Calculated properties

crystal; space group; system; theory; on-site magnetic moment of Cl in the 0 charge state, integrated over the PAW sphere [μ_B]; on-site magnetic moment of Cl in the -2 charge state, integrated over the PAW sphere [μ_B]
boron carbide; Cm; substitutional Cl on the C site (Cl_C), substitutional site 2a, coordination number 4 with B ligands, mean bond length at the site 1.56 Å; DFT (r2SCAN); 0.00; 0.00